formula  space group  case  theory  remark  maximum spin magnetic moment on a single atom [μ_B]
monoclinic Na2AcYS4  No. 10  P_S defect (next to 2 Ac, 3 Na and 1 Y), 1/16 substitution  vdW-DF2  doubtful: differences from other cells or methods may come from unequal k-meshes, smearings or other settings  0.309